Calculated properties

compound & symmetry & system & method & remark & result \\
\hline
α-quartz silica & P3_221 & palladium atom occupying a silicon lattice site, M_tot = 2 μ_B at q = 0, M_tot = 1 μ_B at q = -1, metastable state at q = -1 & HISS + one-dimensional multiphonon theory with HSE06 coupling & the spin is unsure; a lower state was found; from an extrapolated curve; other routes probably dominate; such values missed their lab check badly, and real capture can be far faster & direct non-radiative multiphonon capture cross-section for holes at room temperature, defect initially in charge state -1 2.2e-22 cm² \\
low-density a-InGaZnO4 model with ρ = 5.53 g·cm⁻³ & - & Zn atom (bonded to 4 O; to 5 O without the defect; 3.42 Å from the defect) at an O vacancy holding one H (charge -1; as H on metal; the missing O was bonded to 2 In, 1 Ga and 1 Zn; nearest metals Zn at 1.6 Å, In at 2.0 Å, In at 2.7 Å, Ga at 3.3 Å and Zn at 3.4 Å) & HSE06 on r2SCAN geometries & such values missed their lab check; a learned potential made the glass; metals trap two of the electrons, and in HSE06 such forms are almost never as stable as charge +1; includes a lasting rearrangement of the glass; the sign means little, as η is near 1 & ⁶⁷Zn quadrupolar coupling constant C_Q -21.5 MHz \\